DFT results

WMoTe3Se (space group Pm) | a calculation of effective masses (r2SCAN on HSE06's structure, without spin-orbit coupling) | lowest hole effective mass in any crystal direction 0.60 m_e | density of states effective mass of holes mdh 3.22 m_e | minimum vertical separation between the two highest valence bands near the VBM 0.66 eV | minimum VB1–VB2 splitting over states near the VBM 0.44 eV